formula; symmetry; case; functional; remark; result; experiment
intermetallic AlZn; Pmma, orthorhombic; -; DFT (PBEsol); -; N(E) within ~0.2 eV of EF 0.383 states/eV per atom; -
GaInNSb; Pmm2, orthorhombic; -; DFT (PBEsol); -; "N(E) within ~0.2 eV of EF 0.292 states/eV per atom; mean Fermi velocity ⟨vF⟩ 7.412 10⁵ m/s"; -
intermetallic Ag5CuSn2; Pmm2, orthorhombic; +3% biaxial strain parallel to (001), zero out-of-plane strain; DFT (PBEsol); -; "N(E) within ~0.2 eV of EF 0.271 states/eV per atom; average in-plane stress (tensile positive) 5.678 GPa"; -
PdNiGe (palladium nickel germanide); P4/nmm, tetragonal; -; DFT (PBEsol); -; N(E) within ~0.2 eV of EF 0.178 states/eV per atom; -
HfTaC2 (hafnium tantalum carbide); P4/mmm, tetragonal; -; WC; -; N(E) within ~0.2 eV of EF 0.269 states/eV per atom; -
Ba2CuWO6; Fm-3m; -; PW91; -; N(E) within ~0.2 eV of EF 0.405 states/eV per atom; -
L12 FePd3; Pm-3m; -; WC; -; "N(E) within ~0.2 eV of EF 0.847 states/eV per atom; mean Fermi velocity ⟨vF⟩ 2.807 10⁵ m/s; spin polarization around the Fermi energy -47.29 %; maximum local spin moment 3.286 μ_B"; ordered moment 3 μB (Cu3Au (L1_2) type, ordered, for Fe, extrapolated to 0 K, neutron diffraction and magnetization)
V4N (vanadium nitride); Pm-3m, cubic; -; DFT-LDA; -; N(E) within ~0.2 eV of EF 1.298 states/eV per atom; -
BaFe2SnO6; P4/mmm; at 1.5 GPa; DFT (r2SCAN); -; "N(E) within ~0.2 eV of EF 0.346 states/eV per atom; spin polarization around the Fermi energy 19.23 %; maximum local spin moment 3.204 μ_B"; -
TaZrC2 (tantalum zirconium carbide); R-3m, rhombohedral; at the lattice parameters of TaNbC2; DFT (r2SCAN); -; "N(E) within ~0.2 eV of EF 0.252 states/eV per atom; mean Fermi velocity ⟨vF⟩ 8.009 10⁵ m/s"; -
TiMo5; P4/mmm; +2% uniaxial strain along [100]; DFT (r2SCAN); doubtful: the k-mesh, or the interpolation on it, may be too coarse; N(E) within ~0.2 eV of EF 0.494 states/eV per atom; -
molybdenum phosphide (MoP); P6_3/mmc, hexagonal; -; DFT-LDA; -; N(E) within ~0.2 eV of EF 0.440 states/eV per atom; -
KPbAs; P63/mmc; -; DFT (PBEsol); -; N(E) within ~0.2 eV of EF 0.579 states/eV per atom; -
TaVSe5 (tantalum vanadium selenide); I4mm, tetragonal; -; DFT-LDA; -; N(E) within ~0.2 eV of EF 0.675 states/eV per atom; -
copper(I) phosphide (Cu3P); P-3m1, trigonal; -; SCAN; -; N(E) within ~0.2 eV of EF 0.236 states/eV per atom; -
VSnS2Se2; P3m1; +0.8% biaxial strain in the (0001) plane; DFT-LDA; -; "N(E) within ~0.2 eV of EF 0.438 states/eV per atom; spin polarization around the Fermi energy 72.01 %; maximum local spin moment 1.110 μ_B; strain energy 1.155 meV per atom; average in-plane stress (tensile positive) 0.982 GPa"; -